GaN (gallium nitride) (No. 186), Si on Ga's site at the threading mixed (a+c) dislocation, slip vector 1/3⟨11-23⟩, slip plane (1-100), line sense [0001], minimum-energy core found, single defect in a cell 10.4 Å long along the line by DFT (r2SCAN) -> dNN(Si) at the dislocation core, q = +1 1.71 Å, net atomic charge of Si at the dislocation core from Löwdin population analysis, charge state +1 1.47 e, lowest-energy site to core center distance (q = +1) 2.2 Å, Voronoi excess volume, before segregation, of its most favourable core site at charge +1 1.9 %